DFT results

compound & space group & system & method & remark & result & expt. \\
\hline
In6Se7 & P21/m & at 3 GPa & LDA & - & calculated bandgap energy 0.00 eV & In6Se7 (monoclinic, In6Te7 type, P21/m) at ambient pressure: band gap = 0.34 eV (indirect) \\
Cu & Fm-3m & - & TPSS & - & DOS within ~0.2 eV of E$_{F}$ 0.304 states/eV per atom; Fermi velocity averaged over the Fermi surface 10.92 10⁵ m/s & - \\
Hf$_{2}$NbO$_{6}$ & No. 164 & +3% (0001) biaxial strain & GGA-PBE & doubtful: the average over energy may be far from the value at the Fermi level itself, and can even change the other way & DOS within ~0.2 eV of E$_{F}$ 0.726 states/eV per atom & - \\
Zn3SSe2 & Immm & - & PET-MAD-S 1.6 (machine-learned potential) & - & volume per atom 17.9 Å³ per atom & - \\